Computed values

Within HSE06 hybrid DFT, monoclinic Sb4AlN3As2 [Cm, No. 8] (remark: doubtful: it includes the strain energy of another functional's geometry) is found to have a formation energy per atom of 0.20 eV per atom.